SrCaFe2O6 (P4/mmm) | CHGNet 0.3.0 (machine-learned potential) | minimum optical phonon frequency ω$_{min}$ at the Γ point (imaginary modes negative): -136.0 cm^-1
β-sodium disulfide (No. 194), +3% biaxial strain parallel to (0001) | PBE+D3(BJ) (remark: doubtful) | orientationally averaged effective hole mass (harmonic average): 0.977 m₀